Simulation summary

Formula	Symmetry	Case	Functional	Remark	Result
CoSbS	P213	(210) surface, ending in Co over Sb2S2, from the bulk band edges	r2SCAN	-	electron affinity 4.33 eV
ordered Mg0.75Hg0.25S	P-43m	F_S center	HSE06	-	transition level above valence band (+1/-1) 2.39 eV; transition level below conduction band (+1/-1) 0.59 eV
gallium monoarsenide (GaAs)	-	H_i–As_Ga center	r2SCAN	-	metastable transition level above valence band (+1/0) 0.81 eV; metastable transition level above valence band (0/-1) 0.87 eV
PdCuBiS3 (010) surface	P212121	terminated by PdCuBiS3 over PdCuBiS3, pattern: 1 of 2 that end so, from the bulk band edges	r2SCAN	-	ionization energy 5.36 eV
KNaNdTaO5	P4/nmm	Na on K's site	r2SCAN with HSE06 band edges	4f levels left out	transition level above valence band (+1/0) 0.99 eV; transition level below conduction band (+1/0) 3.98 eV
MgSiAsP (010) surface	Cc	terminated by As over Mg, from the bulk band edges	r2SCAN	-	ionization energy 5.43 eV
Er3CuSnS7	P63	F on S's site, site 6c at 0.12 0.26 0.59, in the growth that favours it most	r2SCAN with HSE06 band edges	-	formation energy with Fermi level at valence band top (charge +1) 0.14 eV; formation energy with Fermi level at valence band top (charge -1) 4.03 eV
BiSrO3 (11-20) surface	R3	terminated by 2 O over O, from the bulk band edges	r2SCAN	-	electron affinity 3.35 eV